{"formula": "Rh(Me-amd)(CO)2 adsorbed on Rh(111) precovered with 10.2 H per nm²", "case": "1.57 nm² cell, Me-amd: N,N'-dimethylacetamidinate", "xc": "r2SCAN+rVV10//rev-vdW-DF2", "remark": "the same calculation in rev-vdW-DF2 missed its lab check on clean surfaces; a ligand is bound by another atom than usual; the slab's lower magnetic state isn't used", "adsorption energy (negative if bound) [eV]": -3.94, "change in adsorption energy from the clean surface (positive if weaker) [eV]": 0.28}
{"formula": "bare α-Al2O3(1-102)", "case": "etch step *OH + *OH → *O + H2O(g) (H2O forming from OH and a neighbouring OH; once the site has reacted with 2 HBr), 1.22 nm² cell", "xc": "HSE06-D3(BJ)//r2SCAN+rVV10", "remark": "not checked against measurements; the initial surface may have a lower form", "reaction energy (to the separated products) [eV]": 2.84, "reaction energy (to the adsorbed products, before desorption) [eV]": 1.42}
{"formula": "HfB2", "sg": "P6/mmm", "case": "interstitial Mg", "xc": "r²SCAN", "remark": "not checked against measurements; may not be converged with the cell's size; it pushes an atom of B off its site", "solution energy (against bulk Mg) [eV]": 11.37}
{"formula": "unsupported (001) nanosheet comprising 6 cationic layers of m-Hf0.5Zr0.5O2 (P21/c)", "case": "Hf and Zr in alternate planes, 2×1 cell, bare, doped with 2 Sc for Hf and 1 O vacancy per 53 Å² cell, dopants in the middle layers", "xc": "r2SCAN+rVV10", "remark": "not checked against measurements; its sign can depend on which middle layer the dopants took", "change on doping in the vacuum-level step (face with the higher vacuum level before doping minus face with the lower vacuum level before doping) [eV]": -0.30}
{"formula": "near-interface Si dangling bond with three C back-bonds at Al2O3/4H-SiC(0001)", "case": "0.8 Å into the 4H-SiC from interface 1, the Si face, (0001), of 4H-SiC against Al2O3, total charge 0, reaction: Si-H → H in one of that atom's back bonds", "xc": "RPBE", "remark": "one path at one site in one model; the same calculation in HSE06 missed its lab check", "forward barrier [eV]": 3.19, "reverse barrier [eV]": 0.13, "reaction energy (final less initial state) [eV]": 3.06}
{"formula": "Ti(N(CH3)2)2Cl2 adsorbed on Al-terminated γ-TiAl(110) precovered with 7.3 Cl per nm²", "case": "1.37 nm² cell", "xc": "optB88-vdW//rev-vdW-DF2", "remark": "the same calculation in rev-vdW-DF2 missed its lab check on clean surfaces; the surface itself rearranges; the layer rearranges into a lower form than its reference; the layer has a lower arrangement that the search missed; the search may have missed a lower arrangement of the layer; may include a further rebuilding of the surface; the layer is metastable; it binds differently on the clean surface", "change in adsorption energy from the clean surface (positive if weaker) [eV]": 1.28}
{"formula": "amorphous In-Ga-Zn oxide (In:Ga:Zn = 5:1:3)", "case": "O atom (neighbours Zn at 1.92 Å (which has 3 O), In at 2.08 Å (5 O), In at 2.15 Å (5 O), In at 2.57 Å (5 O); 2.55 Å from the defect) at an O vacancy holding one H (charge -1; as H on metal; the missing O was bonded to 4 In; nearest metals In at 1.7 Å, In at 1.8 Å, In at 2.2 Å, In at 2.4 Å and Zn at 3.2 Å)", "xc": "HSE06 on r2SCAN geometries", "remark": "such values missed their lab check; a learned potential made the glass; it may ionize in a larger cell; metals trap two of the electrons, and in HSE06 such forms are almost never as stable as charge +1", "quadrupole coupling C_Q of ¹⁷O [MHz]": 2.72, "field-gradient asymmetry η": 0.19}
{"formula": "IGZO (InGaZnO4)", "sg": "P2/m", "case": "substitutional W impurity at the Ga site (WGa), Ga and Zn ordered in rows, charge +1, spin 1, about Cs symmetry, nucleus: In with 6 O at 2.14 to 2.23 Å, 3.69 Å from the atom with the most spin, mean of 2 alike", "xc": "r2SCAN on HSE06 geometries", "remark": "the isotropic part lacks core polarization", "isotropic ¹¹⁵In hyperfine coupling a [MHz]": 116, "axial ¹¹⁵In hyperfine coupling b (A∥ = a + 2b) [MHz]": 1.97}